Calculated properties

* GeSiO4 [Pmn21], (100) surface, 4.2 Å film: PET-MAD-S 1.6 (machine-learned potential) surface energy 2.40 J/m²
* alpha-trisilicon tetranitride, C_N center (site 4 of 4), 1 in 16: rev-vdW-DF2 largest spin moment on one atom 0.356 μB
* Ge3N4, (0001) film, about 8 Å thick, with Sb for the outermost N: LDA electron affinity 4.65 eV
* Na8Tl2ClF7Br2 [Pm]: GGA-PBEsol (remark: doubtful: the cell and its end members may not have kept one structure) energy of mixing from Na4TlCl4Br and Na4TlF4Br in the R-3m structure 10.95 meV/atom
* Ti2ZrS6 [P-3m1], V_S× center (site 1 of 3), 36-atom cell, from the pure elements: optB88-vdW (remark: doubtful: it includes the strain energy of another functional's geometry) formation energy 3.64 eV
* HfZr2N4 [I-42d]: PET-OMat-S (machine-learned potential) volume 15.8 Å³ per atom
* calcium diantimonide [P2_1/m], Ge_Sb center (6-fold site), 1 in 16: GGA-PBEsol density of states within about 0.4 eV of the Fermi level 0.313 states/eV per atom
* HfTiSi4 [F222], (110) surface, 8.5 Å film: GGA-PBEsol work function 4.21 eV
* Ru2Rh3CoAl6 [Pmmm], Fe substituting for Rh (8-fold site), 16.7% Fe: r²SCAN density of states within about 0.4 eV of the Fermi level 0.260 states/eV per atom, spin polarisation near the Fermi level -17.23 %, net spin moment of the cell 2.695 μB, largest spin moment on one atom 2.450 μB
* costibite cobalt sulfoantimonide [Pmn2_1]: GGA-PBEsol formation energy -0.46 eV per atom
* HfTiSi2 [P21/m], (010) surface, 7.4 Å film: GGA-PBEsol work function 3.60 eV
* Mg4Zn3HgSe2Te6 [Cm]: MACE-MPA-0 (machine-learned potential) bulk modulus 39 GPa
* C14 ScMn2 (10-10) surface, 12.6 Å film: RPBE (remark: doubtful) density of states within about 0.2 eV of the Fermi level 1.028 states/eV per atom
* MgIr2Si [Fm-3m], (110) surface, 4.2 Å film: r²SCAN surface energy 1.55 J/m²
* caesium triiodide (001) surface [Pnma], 5.2 Å film: HSE06@PBE electron affinity 3.68 eV
* Sn2Ge2H, 2D form, with Cl for the outermost H: LDA work function 6.18 eV